crystal, symmetry, functional, calculated band gap [eV]
rhombohedral Ti2Ru3Bi2, "R3m, #160", PBEsol0, 1.4